the transition state of the gas-phase protolysis Mo(N(CH3)2)4 + (CH3)2NNH2 → Mo(CH3N(CH3)NH)(N(CH3)2)3 + HN(CH3)2, singlet path / ωB97X-D3(BJ) / Mo···N separation in the bond undergoing cleavage: 2.18 Å / Mo–N Mayer BO (bond being broken): 0.56 / H···N separation in the bond undergoing cleavage: 1.36 Å / H–N Mayer BO (bond being broken): 0.41 / distance between the Mo and N atoms of the bond being made: 2.30 Å / BO_Mayer(Mo–N) of the forming bond: 0.48